ZnO(10-10)-supported Nb_4 (clean surface, wurtzite phase), lowest-energy non-flat-lying structure
functional: r2SCAN+rVV10
min. d(Nb–Nb), intracluster: 2.39 Å
minimum distance to surface O atoms: 2.14 Å
cluster charge by Bader (QTAIM) partitioning: 1.82 e
net spin magnetization of the cluster by Hirshfeld partitioning: 1.2 Bohr magnetons
adhesion energy relative to the free cluster frozen in its supported geometry (positive = bound): 7.29 eV

additional Y atom in F-doped silica glass (SiOF) with 7% F, mean over the most stable site of each cell
functional: DD-PBE0 on r2SCAN geometries
remark: not checked against measurements; the glass is a bond-switching model
trap level E_t − E_v (3+/+): 5.03 eV

inward diffusion of Cl at the Ni-terminated δ-Ni2Si(100) surface, axes b < a < c, 1.9 Cl atoms/nm², from its most stable site on the surface to that 2.15 to 4.3 Å deep
functional: rev-vdW-DF2 + harmonic transition-state theory
remark: not checked against measurements; a whole plane shifted sideways, so it may depend on the slab's size; the saddle leads to a state with a displaced host atom
log₁₀ rate constant (s⁻¹) at 200 °C: -66.5
log₁₀ rate constant (s⁻¹) at 300 °C: -52.7
log₁₀ rate constant (s⁻¹) at 400 °C: -43.1

alpha-Al2O3, (Zr(Al) + Zn(Al)) complex, charge -1, spin 1/2, about C1 symmetry, nucleus: Zn with 6 O at 1.91 to 2.24 Å, part of the defect, 2.82 Å from the atom with the most spin
functional: PBEsol on HSE06 geometries
⁶⁷Zn electric quadrupole coupling e²qQ/h: 17.6 MHz
Voronoi spin population of the atom: 0.009 electrons

bare W(110), surface W atom (bonded to 10 W, and to 2 C and Ni of the adsorbate; level with the adsorbate-free surface's top heavy atom) beside the adsorbed product of the step Ni(CO)4 → Ni(CO)3* + CO*, coverage 0.88 per nm²
functional: RPBE ΔSCF on r2SCAN+rVV10 geometries
remark: its lab check passed, but had no case like this; the product may have lower forms
binding energy of the W 4f7/2 photoemission line (zero at the Fermi level, calibrated using one measured line): 31.14 eV
W 4f7/2 relative binding energy (substrate line set to zero): -0.26 eV

Ir(acac)3* → Ir(acac)2* + acac* on Ir(100), acac: acetylacetonate
functional: rev-vdW-DF2
remark: this method puts whole depositions too far uphill
ΔE of reaction with adsorbates at infinite separation: -2.32 eV

fluorinated monoclinic HfO2(001), with 7.6 bridging F per nm², F atom (bonded to Hf of the surface) of reacted hexafluorobutadiene (split into C4F5 (on Hf and O) and F (on Hf)), coverage 0.95 per nm²
functional: HSE06 ΔSCF on r2SCAN+rVV10 geometries
remark: its lab check passed, but had no case like this; one of several forms of this termination; the surface is metastable, as it has a lower form; other products may be lower
F 1s binding energy (referenced to the vacuum level of the adsorbate-free surface, calibrated to one measured line): 689.73 eV

Pca2₁ HfO2 with Sc on 6.25% and P on 6.25% of the cation sites, at zero stress, single quasirandom Hf28Sc2P2O64 supercell without domain walls, tensor axes: 1 long axis, 3 along P (P = 0 in fluorite)
functional: r2SCAN+rVV10
remark: not checked against measurements
stiffness matrix element C11: 298 GPa
stiffness matrix element C22: 358 GPa
stiffness matrix element C33: 374 GPa
stiffness matrix element C23: 134 GPa
stiffness matrix element C13: 104 GPa
stiffness matrix element C12: 120 GPa

the aqueous oxidation of the Ge-Ge bond of GeH(GeH3)(OH)-GeH3 (a cluster model of germanium) by peracetic acid with HF, 3 further explicit waters, etchant at 1 mol/L, its parts already together, multistep oxidation
functional: ωB97M-V/SMD//B3LYP-D4
remark: this method missed its lab check; B3LYP-D4 and ωB97M-V disagree, so the saddle may be misplaced; probably too high, as this functional overestimates saddles with a long O-O bond; ωB97M-V's barriers for Ge and SiGe are far above those from measured etch rates
Gibbs free energy of activation ΔG‡ at 25 °C for the greatest climb from the reactants or any previously reached minimum: 110.2 kJ mol⁻¹
log10 of the per-bond transition state theory rate in s⁻¹ at 25 °C with 1 M preformed etchant complex: -6.5

amorphous indium zinc oxide with an atomic In:Zn ratio of 1:1, Zn atom (bonded to 4 O; 3.71 Å from the defect) at an O vacancy holding one H (charge +1; as H on metal; the missing O was bonded to 1 In and 2 Zn; nearest metals Zn at 1.8 Å, Zn at 1.9 Å, In at 2.4 Å, In at 3.4 Å and Zn at 3.5 Å)
functional: r2SCAN meta-GGA
remark: such values missed their lab check; a learned potential made the glass
zinc-67 quadrupolar coupling C_Q: 15.8 MHz
η_Q: 0.43

alpha-quartz SiO2, Tc(Si), charge 0, spin 1/2, about C2 symmetry, nucleus: O with 2 Si at 1.61 Å, 3.95 Å from the atom with the most spin, mean of 2 alike
functional: r2SCAN on HSE06 geometries
remark: the ground state is unsure; in a test radical the isotropic part was over 25% off the all-electron value
isotropic part of the ¹⁷O hyperfine tensor: -0.66 MHz
¹⁷O dipolar hyperfine coupling T (A∥ = a_iso + 2T): -0.41 MHz

zinc-blende Si0.5Ge0.5 [F-43m, no. 216], (V(Si) + Ga(Si)) complex, an ordered alloy, charge 0, spin 1/2, about C1 symmetry, nucleus: Ge with 2 Si at 2.43 to 2.45 Å and 1 Ga at 2.56 Å, 3.63 Å from the atom with the most spin
functional: DD-PBE0 on HSE06 geometries
Voronoi spin population of the atom: 0.049 electrons

Ga_Si substitutional defect near the SiO2/Al0.25Ga0.75N interface, polar-face model, 6.0 Å deep in a-SiO2 beyond interface no. 1 (metal-polar Al0.25Ga0.75N(0001)), site bound to 4 O
functional: HSE06 hybrid DFT
remark: one site in one model; this method missed its lab check
A_iso(17O) of the atom with the highest spin population, q = 0: -80.3 MHz

cubic Al [Fm-3m, no. 225], W_Al-O_i pair, supercell size: 108 sites
functional: PBEsol on rescaled r2SCAN geometries
remark: not checked against measurements; may not be converged with the k-mesh; only an order of magnitude, with no vibrational entropy
common logarithm of the equilibrium pair formation constant at 100 °C (pairs over the product of unbound solutes, each normalised per host atom, at infinite dilution): 1.9
common logarithm of the equilibrium pair formation constant at 400 °C (pairs over the product of unbound solutes, each normalised per host atom, at infinite dilution): 1.7

orthorhombic NiSi [Pnma, no. 62], cleavage fracture on (100) planes, stepped cleavage of the MnP type (b < a < c) in a 6.49 × 6.49 Å mesh with an included angle of 118°
functional: RPBE on rescaled r2SCAN geometries
remark: not checked against measurements; may depend on the slab's thickness
ideal work of separation to form two relaxed surfaces in the most favorable configuration found with r2SCAN: 3.57 J/m²

aqueous equilibrium [Ce(C3H2O4)2(H2O)4]⁻ ⇌ [Ce(C3H2O4)2(OH)(H2O)2]²⁻ + H2O + H⁺, ligand, in any protonation state: malonate
functional: r2SCAN-D4/SMD//B3LYP-D4 with no outer waters and a literature proton hydration energy
remark: the same calculation in ωB97M-V/SMD missed its lab check; the method's mean absolute error on like measurements is 4.0 log units; Ce's f orbital was held fixed, which can move it by several kJ/mol
dissociation constant (pKa, 25 °C): 13.1

Cu on the Si sublattice at the coincidence-site interface of B20 CoSi(001) and O-terminated α-quartz SiO2(0001), substituting for Si 1.0 Å from the interface plane, one solute atom per 1.54 nm², matched at 8:7 surface cells, rotated by 0°, SiO2 strained by 2.9% and 1.8%
functional: r2SCAN meta-GGA
remark: not checked against measurements; an idealized interface, with no sites tried inside the SiO2; the partner has distorted; r2SCAN probably overstates its magnetism; the host has moments that may be an artifact; the interface was relaxed in a higher electronic state
segregation energy relative to a substitutional site in bulk CoSi (negative = favorable segregation): -0.36 eV

Ta(NtBu)(NEt2)3 adsorbed on bare GaN(10-10), coverage 0.55 per nm², intact
functional: r2SCAN+rVV10
remark: partly dissociated, with a bond stretched by over 18%
surface preparation energy (distortion to the adsorption geometry): 1.00 eV
adsorbate deformation energy: 4.21 eV
interaction energy of the strained adsorbate and surface in the distortion/interaction analysis: -8.88 eV
nonlocal vdW term of the adsorption energy: -1.45 eV

H-terminated Ge(111) (one H per top Ge atom) with 2.4 HCl per nm² adsorbed, cell area 1.25 nm²
functional: r2SCAN+rVV10
remark: a rebuilt layer, which a real surface needn't reach
mean net atomic charge (Bader) of added H with 1 Ge neighbors: -0.31 e
r(H-Ge), average bond length for added H atoms bonded to 1 Ge: 1.529 Å

amorphous indium gallium oxide with an atomic In:Ga ratio of 1:5, O atom (bonded to 3 Ga; 1.71 Å from the defect) at interstitial H (charge +1; as a hydroxyl; nearest metals Ga at 2.2 Å, Ga at 2.5 Å, In at 2.6 Å, Ga at 2.8 Å and Ga at 3.0 Å)
functional: LAK on r2SCAN geometries
remark: such values missed their lab check; a learned potential made the glass
¹⁷O quadrupole coupling constant (C_Q): 4.31 MHz

the reaction SiH2I* → SiH2* + I* on Mo(111)
functional: harmonic transition-state theory on rev-vdW-DF2
remark: this method missed its lab check on barriers; no saddle, as the path falls straight to the products; a reactant or product has no intact minimum
log10(k_rev/s⁻¹) at 300 °C, per site at unit coverages: -4.0

otherwise clean AlN(10-10), reaction Zn(C2H5)2(g) + NH2* → NH(ZnC2H5)* + C2H6(g) (exchange with a surface group; the two bonds swap partners) at a surface Al atom, H* on a neighboring N, 1.23 nm² periodic cell
functional: RPBE//r2SCAN+rVV10
remark: not checked against measurements
reaction energy from separated reactants to separated products: -0.87 eV
pre-desorption reaction energy E_rxn (vs. separated reactants): -0.68 eV
desorption energy of the gas-phase product: -0.19 eV

hexagonal V2AlC [P63/mmc, no. 194], Na(i)
functional: optB86b-vdW on r2SCAN geometries
remark: not checked against measurements
dissolution energy of Na, referenced to bulk Na: 6.09 eV

rutile SnO2, Ni(i), charge state +2, 2 unpaired electrons, free-carrier scattering neglected, defect concentration 1 × 10²⁰ cm⁻³, directionally averaged
functional: PBEsol (partly with r2SCAN force constants) + T-matrix and Boltzmann transport
remark: the same calculation in r2SCAN missed its lab check on dopants that give free carriers; the defect's scattering is probably a little low; leaves out scattering by the defect's spin or reorientation
lattice contribution to thermal conductivity at room temperature including boundary scattering with L_b = 20 nm: 8.68 W m⁻¹ K⁻¹
lattice contribution to thermal conductivity at room temperature including boundary scattering with L_b = 100 nm: 14.7 W m⁻¹ K⁻¹
lattice contribution to thermal conductivity at room temperature including boundary scattering with L_b = 1000 nm: 21.9 W m⁻¹ K⁻¹

gas-phase reaction Pt(OH)F5 + H2O → Pt(OH)2F4 + HF
functional: r2SCAN-D4//ωB97X-D3(BJ)
remark: the same calculation in ωB97M-V missed its lab check on transition metals' reaction enthalpies; strong spin-orbit coupling is left out
298 K reaction enthalpy: -56.8 kJ mol⁻¹

isolated Nb adatom on clean β-Si3N4(0001), no reaction with the surface
functional: r2SCAN+rVV10
remark: this method missed its lab check; rests on an intact structure that is metastable against reacting with the surface; the surface is metastable, as it has a lower form
energy gain on adsorption of an isolated atom, E(slab) + E(free atom) − E(adatom/slab): 6.96 eV

the reaction SiFN(CH3)2* → N(CH3)2* + SiF* on Si-terminated HfSi(210) (axes b < c < a)
functional: RPBE//rev-vdW-DF2
remark: the saddle has no imaginary mode on a rigid slab
activation energy (E_a) relative to the adsorbed reactant state: 0.98 eV

gaseous MoO2(OMe)2, name: dimethoxodioxomolybdenum
functional: binary-encounter-Bethe (BEB) theory on G0W0 levels//ωB97X-D3(BJ)
remark: not checked against measurements
total electron ionization cross section at 12 eV: 0.217 Å²
total electron ionization cross section at 15 eV: 1.57 Å²
total electron ionization cross section at 20 eV: 4.92 Å²
total electron ionization cross section at 30 eV: 10.1 Å²
total electron ionization cross section at 50 eV: 15.0 Å²
total electron ionization cross section at 70 eV: 16.6 Å²

amorphous In-Ga-Zn oxide (In:Ga:Zn = 3:1:1), O atom (bonded to 2 In, 1 Ga and 1 Zn at 1.89 to 2.28 Å), defect-free, quenched sample 7
functional: LAK on r2SCAN geometries
remark: such values missed their lab check; a learned potential made the glass
¹⁷O quadrupole coupling constant (C_Q): 2.03 MHz

bare tetragonal SrTiO3(001), TiO2-ended, ordered monolayer of the amine C10H6F17N (R-NH2 → RNH2*, R = 1H,1H,2H,2H-perfluorodecyl), 1.65 × 10¹⁴ molecules/cm², 1 per cell
functional: r2SCAN+rVV10 on rev-vdW-DF2 geometries
remark: not checked against measurements
monolayer formation energy per molecule from the uncoated substrate and the vapor (negative values favorable): -2.41 eV

amorphous In2O3, In atom (bonded to 5 O; to 6 O without the defect; 2.62 Å from the defect) at an O vacancy with one H 2.6 Å away (charge -1; as H on metal; the missing O was bonded to 4 In; the metals nearest to the vacant site are In at 1.8 Å, In at 2.1 Å, In at 2.3 Å, In at 3.0 Å and In at 3.9 Å)
functional: r2SCAN meta-GGA
remark: not checked against measurements; a learned potential made the glass; it may ionize in a larger cell; metals trap two of the electrons, and in HSE06 such forms are almost never as stable as charge +1; without the cell's charged background, about 0.2 eV higher per unit of positive charge; with the core hole its sign may differ
initial-state contribution to the In 1s binding energy shift from the average over In atoms in the defect-free film: -0.25 eV
In 1s binding energy shift without final-state effects, relative to the same atom in the absence of the defect: -0.22 eV

excess boron atom in a-Ti35Si22N43, averaged over supercells, no ZPE correction
functional: r2SCAN meta-GGA
remark: not checked against measurements; an unconverged hop may be higher; for H in metallic glasses such barriers are mostly above the measured ones; a learned potential made the glass
E_perm per atom vs. α-rhombohedral B: 2.05 eV